{"formula": "monoclinic ZrO2", "sg": "P21/c", "case": "C on O's site next to Sr on Zr's site", "xc": "hybrid DFT (HSE06)", "remark": "C_O–Sr_Zr(+4) is lower with its parts further apart; the host may rearrange around C_O–Sr_Zr(+4); C_O–Sr_Zr(+4) may not be converged; C_O(+6) may not be converged; the host may rearrange around Sr_Zr(+2)", "binding energy of the complex for Fermi level at the host's own trapped hole's level (positive if bound) [eV]": 0.21}
{"formula": "α-quartz SiO2", "sg": "P3221", "case": "S on O's site next to interstitial O", "xc": "PBE0", "binding energy of the complex for S_O^{•} + O_i^{×} -> (S_O–O_i)^{•} (positive if bound) [eV]": 3.55, "binding energy of the complex for S_O^{×} + O_i^{×} -> (S_O–O_i)^{×} (positive if bound) [eV]": 2.73, "binding energy of the complex for S_O^{×} + O_i′′ -> (S_O–O_i)′′ (positive if bound) [eV]": 0.96}